Calculated properties

| formula | space group | system | functional | remark | result |
|---|---|---|---|---|---|
| Ir(hfac)(CO)2* → Ir(CF3C(O)CC(CF3)O)(CO)2* + H* on Ir(111) + 5.0 O/nm² | - | 1.61 nm² cell, hfac: hexafluoroacetylacetonate | rev-vdW-DF2 | this method missed its lab check on clean surfaces' barriers; the barrier may be far too high, as the path may not begin at the reactant's lowest pose | reaction barrier measured from the adsorbed reactant 1.28 eV; TS energy vs. gas-phase reactant -1.11 eV; transition-state destabilization relative to the clean surface, both energies referenced to the gas (positive = less stable) 0.67 eV |
| amorphous InGaZnO_x (In/Ga/Zn molar ratio 1/4/1) | - | O atom (bonded to 2 Ga and 1 Zn; 2.88 Å from the defect) at interstitial H (charge -1; as H on metal; nearest metals Ga at 1.6 Å, Zn at 2.4 Å, Ga at 2.8 Å, Zn at 2.9 Å and Ga at 3.0 Å) | r2SCAN | such values missed their lab check; a learned potential made the glass; usually not the lowest form at this charge | C_Q(¹⁷O) 5.20 MHz; quadrupolar asymmetry parameter η_Q 0.39 |
| wurtzite AlN with Zn on 8.33% of the cation sites and Zr on 8.33% of the cation sites | - | (0001) film at -3% biaxial strain, one quasi-random Al40Zn4Zr4N48 cell, uniform polarization reversal through the layered hexagonal structure | r2SCAN | the same calculation in r2SCAN+rVV10 missed its lab check; real films switch at far lower fields | E_c (intrinsic, max. path slope, forward) 47.7 MV/cm; intrinsic coercive field for backward switching, from the steepest slope of the energy path 46.9 MV/cm |
| the gas-phase protolysis Zr(NH2)Cl3 + NH3 → Zr(NH2)2Cl2 + HCl | - | - | PBE0-D3(BJ)//ωB97X-D3(BJ) | the same calculation in ωB97M-V missed its lab check on transition metals' reaction enthalpies | molar reaction enthalpy Δ_rH at T = 298 K 86.1 kJ mol⁻¹ |
| single oxygen vacancy near the interface between (100)-oriented orthorhombic Hf0.5Zr0.5O2 and the amorphous Al2O3 beneath it | - | distance from interface 2 into o-Hf0.5Zr0.5O2: 5.8 Å, site bonded to 2 hafnium and 1 zirconium atoms | r2SCAN | one site in one model; the same calculation in HSE06 missed its lab check | thermodynamic transition level (+2/+1) with respect to the valence band maximum of orthorhombic Hf0.5Zr0.5O2 2.94 eV; thermodynamic transition level (+1/0) with respect to the valence band maximum of orthorhombic Hf0.5Zr0.5O2 3.38 eV |
| SiHI2 adsorbed on (111)-oriented, Ni/Si-terminated NiSi after prior adsorption of 8.6 CO per nm² | - | A = 1.16 nm² | rev-vdW-DF2 | this method missed its lab check on clean surfaces; the layer rearranges into a higher form than its reference, and a lower one may exist | energy of formation from HI(g), SiH4(g) and H2(g) -1.02 eV |
| Mo3Si | Pm-3n | interstitial Na | optB86b-vdW on r2SCAN geometries | not checked against measurements | solution energy of Na relative to bulk Na 9.29 eV |
| α-Al2O3 | R-3c, no. 167 | Ta_{Al} defect, +1 charge state, S = 1/2, symmetry close to C1 | DD-PBE0 on HSE06 geometries | - | total spin population on the Al atoms 0.03 electrons; total spin population on the O atoms 0.25 electrons; total spin population on the Ta atoms 0.72 electrons |
| amorphous indium gallium oxide with an atomic In:Ga ratio of 3:1 | - | In atom (bonded to 6 O; 3.70 Å from the defect) at an O vacancy holding one H (charge +1; as H on metal; the missing O was bonded to 3 In and 1 Ga; nearest metals In at 2.1 Å, Ga at 2.2 Å, In at 2.2 Å, In at 2.5 Å and In at 3.4 Å) | r2SCAN | such values missed their lab check, which had only other elements; a learned potential made the glass | C_Q(¹¹⁵In) 165 MHz; quadrupolar asymmetry parameter η_Q 0.60 |
| alpha-SnO | P4/nmm | F on O's site next to interstitial H, charge 0, C2 but nearly C2v symmetry | PBEsol at r2SCAN's lattice | - | mean separation of the defect's hydrogen atom from 2 neighbouring tin atoms 1.945 Å; mean separation of the defect's fluorine atom from 2 neighbouring tin atoms 2.156 Å |
| β-Si3N4 | P63/m | Ge on Si's site next to interstitial H, net spin 1 μB at charge -2 and 0 μB at charge -3, in a metastable form at charge -3 | DD-r2SCAN | it has rearranged away from the named sites; one charge is never the lowest (negative U); the pair isn't bound at some charges | charge-state transition level (2−/3−) referenced to the VBM 6.45 eV; charge-state transition level (2−/3−) under the CBM 0.50 eV |
| AlN(10-10) with 1 ML of NH2 on Al and 1 ML of H on N (1 ML = one per top-layer atom of that element) | - | Cl atom (bonded to Si; one of 2 alike) of intact adsorbed SiCl4, coverage 1.08 × 10¹⁴ cm⁻² | PBEsol ΔSCF on r2SCAN+rVV10 geometries | its lab check passed, but had no case like this | E_B(Cl 2p3/2) (adsorbate-free surface E_vac = 0, calibrated to one experimental line) 202.17 eV |